Q: What does transition-state theory on HSE06-D3(BJ)//r²SCAN+rVV10 give for the reaction H* + H* → H2(g) (recombinative desorption) at neighbouring atoms of two dimers in one row (Ge-H and Ge-H) on H-covered Si(001)-2×1, with its top layer of Ge (2.36 nm² surface cell) (remark: r2SCAN+rVV10 missed its lab check on barriers)?
A: The log10 k (k in s⁻¹) at 400 °C is 1.5, the log10 k (k in s⁻¹) at 600 °C is 4.4, the log10 k (k in s⁻¹) at 800 °C is 6.3 and the log10 k (k in s⁻¹) at 1000 °C is 7.6.